According to PBE0-D3(BJ)/SMD//B3LYP-D4 with 12 explicit outer waters, the aqueous equilibrium [Ga(C3H2O4)(H2O)4]⁺ + C3H2O4²⁻ ⇌ [Ga(C3H2O4)2(H2O)2]⁻ + 2 H2O (ligand, in any protonation state: malonate) (remark: the same calculation in ωB97M-V/SMD missed its lab check; the method's mean absolute error on like measurements is 2.2 log units) has a log10 of the association constant at 25 °C of 8.4. At the LAK on r2SCAN geometries level, an O atom (bonded to 2 Ga and 1 Zn at 1.83 to 1.99 Å) (the lower in coupling of 2 such) in amorphous Ga-Zn oxide (Ga:Zn = 5:1) (defect-free, quenched sample 2) (remark: such values missed their lab check; a learned potential made the glass) shows an electric quadrupole coupling constant C_Q of the O-17 nucleus of 4.02 MHz. At the HSE06-D3(BJ)//r2SCAN+rVV10 level, the reaction [C6H5O]* + MoCl5 → Cl* + [C6H5O]MoCl4 at a full inhibitor layer of phenol (bound by phenol + OH* → C6H5O* + H2O; 3.6 per nm²), less one molecule per cell, on a-Al2O3 slab with 7.2 surface OH per nm² (cell footprint 1.11 nm²) (remark: not checked against measurements; one patch of a glass that a learned potential made; the separated products may be too high; the slab has a lower form) shows an E(separated products) − E(separated reactants) of 0.24 eV. According to ωB97M-V//r2SCAN+rVV10, HNMe2 adsorbed on hydroxylated anatase TiO2(001), with 4.7 terminal OH per nm² (molecularly adsorbed at 0.78 per nm²) (remark: not checked against measurements; the real surface's reconstruction is left out; at best metastable, as a reacted form is lower in r2SCAN+rVV10) has an energy of adsorption, negative when adsorption is favorable of -1.19 eV. At the DD-PBE0 on r2SCAN geometries level, an extra Al atom in organosilicate glass (SiCOH) with CH2 as a quarter of its bridges (charge 0, mean over cells' lowest sites) (remark: not checked against measurements; the glass is a bond-switching model) shows a dissolution energy with respect to a free Al atom of -1.26 eV. According to HSE06 on r2SCAN geometries, an O atom (bonded to 2 In and 1 Ga; 3.93 Å from the defect) at an O vacancy holding one H (charge -1; as H on metal; the missing O was bonded to 1 Ga and 2 Zn; nearest metals Zn at 1.9 Å, Ga at 2.0 Å, Zn at 2.1 Å, Ga at 2.6 Å and Zn at 2.9 Å) in InGaZnO4 in the amorphous phase (remark: such values missed their lab check; a learned potential made the glass; metals trap two of the electrons, and in HSE06 such forms are almost never as stable as charge +1; includes a lasting rearrangement of the glass) has an electric quadrupole coupling constant C_Q of the O-17 nucleus of 5.91 MHz. At the r2SCAN+rVV10 level, the reaction Mo(acac)* → Mo(acac)(g) at the added Mo atom (originally bonded to 4 Mo) on Mo(110) carrying one adatom (simulation cell with a 1.75 nm² cross-section parallel to the surface) (remark: not checked against measurements; a state may be metastable; another spin state is close in energy) shows an E_des of the etch product of 6.75 eV. According to PBEsol on HSE06 geometries, a Si dangling bond (backed by two Ge and one O) (charge -1; at the Si0.75Ge0.25/SiO2 interface at the channel's lower face; nearest its centre are Si at 0.0 Å, O at 1.7 Å and Ge at 2.5 Å) in a stack of HfO2/SiO2 bilayer on (001)-oriented Si0.75Ge0.25 epitaxially strained to the Si lattice (remark: atoms' shifts narrowly missed their lab check; one small model of the interface; the alloy is an ordered stand-in) has an initial-state O 1s XPS shift produced by the defect at a single atomic site 4.0 Å from its center of -0.17 eV, an initial-state O 1s XPS shift produced by the defect at a single atomic site 4.1 Å from its center of -0.16 eV, an initial-state Si 2p XPS shift produced by the defect at a single atomic site 4.1 Å from its center of -0.29 eV, an initial-state Si 2p XPS shift produced by the defect at a single atomic site 4.2 Å from its center of -0.32 eV, an initial-state Ge 2p XPS shift produced by the defect at a single atomic site 4.2 Å from its center of -0.28 eV and an initial-state O 1s core-level shift (CLS) in binding energy due to the defect for a single atom at 4.2 Å from its centre (lower in value of 2 inequivalent sites there) of -0.23 eV. According to rev-vdW-DF2, Al(C2H5)3* + ScCl3* -> Al(C2H5)3Cl* + ScCl2* on Al/Sc-terminated Al3Sc (111) (remark: this method missed its lab check; the saddle is only one stage's, and another may be higher; DFT didn't follow the whole path) has an activation barrier with respect to the separately adsorbed reactants of 1.44 eV. According to harmonic transition-state theory on RPBE//rev-vdW-DF2, the reaction Ru(CH3C(CH2)C(CH2)CH2)* → Ru* + CH3C(CH2)C(CH2)CH2* on Ru/Si-terminated CsCl-type RuSi(110) (remark: a much lower path may exist; DFT didn't follow the whole path) has a log10(k1/s⁻¹), forward step, T = 200 °C of -17.0, a log10(k1/s⁻¹), forward step, T = 300 °C of -11.6, a log10(k1/s⁻¹), forward step, T = 400 °C of -7.8 and a base-10 logarithm of the per-site reverse rate constant in s⁻¹ at 300 °C and unit coverages of 1.6. According to r2SCAN molecular dynamics, a primary Si recoil in Si3N4 (silicon nitride) (β-Si3N4 phase, primary knock-on atom with 4 bonds to N, 182 atoms, T = 0 K, initial velocity tilted ~3° from [11-20] and at 25° to one of its bond vectors, aimed 0.7 Å off the N atom 1.6 Å ahead) has a max. KE of any other atom (E_PKA = 11.9 eV) of 3.7 eV, a max. KE of any other atom (E_PKA = 17.2 eV) of 5.6 eV, a max. KE of any other atom (E_PKA = 20.6 eV) of 6.8 eV, a max. KE of any other atom (E_PKA = 24.8 eV) of 8.4 eV, a max. KE of any other atom (E_PKA = 29.7 eV) of 10.1 eV and a max. KE of any other atom (E_PKA = 35.7 eV) of 12.3 eV. At the r2SCAN+rVV10 level, the Al(111)/wz-Al0.67Sc0.33N(0001)/Al(111) heterostructure under short-circuit conditions (8 cation planes thick, ordered alloy with zigzag chains of the rarer cation, fcc Al strained to fit the film, abrupt single-domain model, with 1/3 O added for each outermost cation at its top interface, at the bottom electrode) (remark: this method missed its lab check; an electrode reconstructed; includes any change in the interface's bonding) shows a change in electron barrier height on polarisation reversal (pointing away from the electrode minus towards it) of -0.12 eV, a change in electron Schottky barrier height on polarization reversal, scaled to a thick film (P away from minus toward the electrode) of -0.12 eV and an effective screening length λ_eff of -0.005 Å.